First-principles data

We ran DFT (r2SCAN) on rhombohedral Cs10Si4Te3 (R3m) and found that its mass per unit volume is 3.68 g cm⁻³, its energy above the lowest-energy combination of other phases is 27 meV per atom and its cohesive energy is 2.61 eV per atom. We ran DFT (r2SCAN) on monoclinic GaAu2Pt4Ni26Ge30B (Pm) and found that its energy above the lowest-energy combination of other phases is 38 meV per atom and its density of states at the Fermi level is 0.28 per eV per atom.